According to HSE06-D3(BJ)//r2SCAN+rVV10, the reaction B2H6(g) → BH3* + BH3(g) (dissociative adsorption) at the two atoms of one dimer (bare Si and bare Si) on Br/Si(001)-(2×1), Br-covered everywhere but the reaction site (2.36 nm² surface cell) (remark: r2SCAN+rVV10 missed its lab check on barriers; the saddle covers only part of the step) has an Ea (relative to the adsorbed state) of 0.20 eV, a ΔE‡ measured from the infinitely separated reactants of -0.33 eV and an Ea,overall incl. desorption (largest energy increase from any state to a later one) of 0.56 eV.

At the RPBE ΔSCF on r2SCAN+rVV10 geometries level, a Si atom (in C2H6ClSi; bonded to 2 C and Cl, and to Ir of the surface) of reacted SiMe2Cl2 (split into C2H6ClSi (on Ir) and Cl (on Ir)) on bare Ir(111) (coverage 0.98 per nm²) (remark: not checked against measurements; other products may be lower) shows a core-level Si 2p3/2 binding-energy shift (relative to Si bonded to 2 C and 2 Cl in gaseous SiMe2Cl2, after adding the adsorbate-free surface's work function) of -2.53 eV.

According to LAK + Landauer transport, the sulfur-containing Σ = 3 (110) twist boundary in body-centred cubic Mo (occupying Mo lattice sites, 4.75 solutes per nm²) (remark: the same calculation in r2SCAN missed its lab check on pure metals' clean boundaries; the solute changed the boundary's structure; may not be converged) has an excess specific resistance relative to the clean boundary of 0.271 fΩ m², a RA of 1.06 fΩ m², an electron reflection coefficient R (mean) of 54.2 % and a Landauer G/A of 0.5095 ×10¹⁵ S/m².

At the rev-vdW-DF2 level, orthorhombic Co2P (remark: not checked against measurements; a lower electronic state may exist) shows a harmonic Gibbs free energy of formation at 200 °C from solid Co and black phosphorus of -0.515 eV atom⁻¹, a harmonic Gibbs free energy of formation at 300 °C from solid Co and black phosphorus of -0.513 eV atom⁻¹ and a harmonic Gibbs free energy of formation at 400 °C from solid Co and black phosphorus of -0.511 eV atom⁻¹.

At the LAK on r2SCAN geometries level, InAs:C (F-43m, N_C = 2.8×10²⁰ cm⁻³, 1.56% of As sites) (periodically repeated neutral impurity, at the pure host's r2SCAN+rVV10 lattice constants, SOC not included) (remark: not checked against measurements) shows a Fermi level depth below the valence band maximum (undoped host, rigid-band approximation, same hole concentration) of 0.111 eV and a rigid-band DOS at EF of the host at the same p-type carrier concentration of 3.8e+21 per eV per cm³.

At the r2SCAN + Boltzmann transport with a constant mean free path level, Ca3Ni7B2 (R-3m) (r2SCAN structure) (remark: not checked against measurements) shows a relative resistivity change in a transverse magnetic field (orbital effect, averaged over three axes, B times mean free path of 100 T nm) of 3.9 %, a relative resistivity change in a transverse magnetic field (orbital effect, averaged over three axes, B times mean free path of 1000 T nm) of 120 %, a longitudinal orbital MR ratio [ρ(B) − ρ(0)]/ρ(0) at Bℓ = 100 T nm, three-axis mean of 2.1 % and a longitudinal orbital MR ratio [ρ(B) − ρ(0)]/ρ(0) at Bℓ = 1000 T nm, three-axis mean of 37 %.

According to r2SCAN+rVV10, the reaction SiH2Cl2(g) → SiHCl2* + H* (dissociative adsorption) at the two atoms of one dimer (bare Ge and bare Ge) on clean Si0.5Ge0.5(001)-2×1, strained to the lattice of Si (−2.0%) (2.36 nm² cell) (remark: one random arrangement of the alloy) has a Si–Ge distance for the bond formed in the reaction, in the product of 2.36 angstrom and a H–Ge distance for the bond formed in the reaction, in the product of 1.54 angstrom.

According to optB88-vdW//rev-vdW-DF2, scission of SiCl2CH3* into SiClCH3* and Cl* on the (011) face of IrSi terminated by Si (axes b < a < c) (remark: the same calculation in rev-vdW-DF2 missed its lab check) has an activation barrier relative to the adsorbed reactant of 0.00 eV.

At the r2SCAN meta-GGA level, a Zn atom (bonded to 4 O; 3.49 Å from the defect) at an O vacancy holding one H (charge +1; as H on metal; the missing O was bonded to 3 In and 1 Ga; nearest metals Ga at 1.9 Å, In at 2.3 Å, In at 2.4 Å, In at 2.5 Å and In at 3.0 Å) in amorphous InGaZnO4 of low density (5.53 g/cm³) (remark: such values missed their lab check; a learned potential made the glass) shows an electric quadrupole interaction constant C_Q(⁶⁷Zn) of -24.5 MHz and an electric-field-gradient (EFG) asymmetry η of 0.49.

According to ωB97M-V/SMD//B3LYP-D4, the cleavage of the Si–N bond by H3PO4 in water for the Si(OH)3-NHSi(CH3)3 cluster model of SiCN (3 additional explicit water molecules, 1 M etchant, associative mechanism) (remark: this method missed its lab check; ωB97M-V's Si-N barriers are far below those from measured etch rates) has a ΔG‡ component at 25 °C from the electronic energy in vacuum of 81.8 kJ/mol, a ΔΔG‡_solv (continuum model, 25 °C) of -53.4 kJ/mol, a ΔZPE‡ at 25 °C of -5.7 kJ/mol, a thermal enthalpy component of the free energy barrier at 25 °C of -0.5 kJ/mol and a contribution of the entropy of activation to ΔG‡ at 25 °C (−TΔS‡) of -0.4 kJ/mol.

At the a collision-limit estimate on ωB97M(2)//PBE0-D3(BJ) level, the gas-phase reaction AlH2(iBu) → AlH2 + iBu (remark: not checked against measurements) shows a log10(k∞,max/s⁻¹) at 200 °C of -17.6, a log10(k∞,max/s⁻¹) at 300 °C of -11.2 and a log10(k∞,max/s⁻¹) at 400 °C of -6.7.

According to r2SCAN meta-GGA, Fe (#229) (shear plane (110), shear direction [1-11], remaining stresses zero) (remark: not checked against measurements; functionals differ widely for this metal) has a γ_eng at τ_peak of 17.5 %.